formula & system & theory & remark & average in-plane displacement of the opening's nearest atoms away from the guest [Å] \\
\hline
one He atom on free-standing pristine monolayer 1T-PtSe2 & at the transition state for passing through & r²SCAN+rVV10 & bonds of the sheet break open & 0.18 \\